DFT results

ScPdIn5 (P4/mmm, No. 123), Zr_Sc, 1 in 4 by r²SCAN -> near-Fermi-level density of states (DOS, window half-width ≈ 0.4 eV) 0.383 states/eV per atom
Li7Mg5Ni4Ag2 (Cm, No. 8) by N12 (remark: doubtful: it includes the strain energy of another functional's geometry) -> enthalpy of formation 0.04 eV/atom
InGeTe3 (P-31m, No. 162) by HISS -> calculated bandgap energy 1.21 eV
Ti2ZnGe3 (Amm2), (110) surface, 7.7 Å film by HSE -> calculated bandgap energy 0.00 eV
Co4NiCu (P3m1, No. 156), (11-20) surface, 3.7 Å film by r²SCAN -> surface energy σ 2.43 J/m^2
Ti5In4 (I4/mmm, No. 139) by mBEEF -> near-Fermi-level density of states (DOS, window half-width ≈ 0.2 eV) 0.630 states/eV per atom
Pd4CuSn (C2/m, No. 12), (010) surface, 8.6 Å film by HSE (remark: doubtful: it includes the strain energy of another functional's geometry) -> surface energy σ 1.32 J/m^2
HfTi2C2N (I4mm, No. 107), (110) surface, 4.4 Å film by MS-PBEl -> near-Fermi-level density of states (DOS, window half-width ≈ 0.2 eV) 0.281 states/eV per atom
Ga3Al2P3Sb2 (R3m, No. 160), (11-20) surface, 6.1 Å film by HISS+SOC -> calculated bandgap energy 0.97 eV
Ti3In (Fm-3m, No. 225) by GGA-PBEsol -> net magnetization 0.40 Bohr magnetons per atom
SiN2 (Pa-3, No. 205), Co_Si, 1 in 16 by DFT-LDA -> net magnetic moment of the simulation cell (spin only) 1 μ_B, maximum site-projected spin moment 0.636 μ_B
6R-TaSe2, La_Ta (site 1 of 2), 1 in 8 by r2SCAN+SOC (remark: doubtful: it includes the strain energy of another functional's geometry) -> substitution energy E_sub -0.53 eV